Computed values

## amorphous 1:3:2 indium-gallium-zinc oxide, Ga atom (bonded to 4 O; 3.98 Å from the defect) at an O vacancy holding one H (charge -1; as H on metal; the missing O was bonded to 1 In and 2 Ga; nearest metals Ga at 1.5 Å, Ga at 1.7 Å, In at 2.7 Å, Zn at 3.1 Å and In at 3.5 Å)
DFT-r2SCAN results
remark: not checked against measurements; a learned potential made the glass; metals trap two of the electrons, and in HSE06 such forms are almost never as stable as charge +1; without the cell's charged background, about 0.2 eV higher per unit of positive charge; with the core hole its sign may differ
Ga 1s binding energy shift in the initial-state approximation, relative to the Ga mean in the pristine film: 0.14 eV
initial-state ΔBE(Ga 1s) vs. the same atom without the defect: -0.19 eV

## sigma-5 (210)[001] symmetric tilt grain boundary in fcc Ir with Mo impurity, 0.83 nm² per solute atom
DFT-r2SCAN results
remark: not checked against measurements; the fracture surfaces are metastable
ΔE_seg,FS from substitutional bulk Ir, minimum-energy site on either fracture surface, negative if bound: -0.19 eV

## amorphous 1:1:2 indium-gallium-zinc oxide, In atom (bonded to 5 O; to 6 O without the defect; 2.78 Å from the defect) at an O vacancy holding two H (charge +2; as one H on metal and a hydroxyl; the missing O was bonded to 3 In and 1 Zn; nearest metals Zn at 1.9 Å, In at 2.0 Å, In at 2.3 Å, In at 2.9 Å and Zn at 3.7 Å)
HSE06 on r2SCAN geometries results
remark: such values missed their lab check, which had only other elements; a learned potential made the glass
¹¹⁵In quadrupole coupling C_Q (eQV_zz/h): -131 MHz

## CF/monolayer MoS2, freestanding, not dissociated, surface concentration 0.72E14 cm-2
r2SCAN+rVV10 results
deformation energy of the surface: 0.03 eV
adsorbate deformation energy: 0.05 eV
interaction energy between the deformed adsorbate and the deformed surface: -0.70 eV
dispersion component of the adsorption energy from the nonlocal correlation functional: -0.14 eV
adsorption-induced change in zero-point energy: 0.04 eV
highest normal-mode wavenumber of the adsorbate in the harmonic approximation: 1073 cm⁻¹